an NbOI2-type monolayer of NbOCl2, at +2% biaxial strain, relaxed from a polar start
functional: PBEsol
remark: not checked against measurements
2D stress along the metal-oxygen chain axis (positive if tensile): 1.97 N/m
2D stress along the halogen-bridged axis (positive if tensile): 1.42 N/m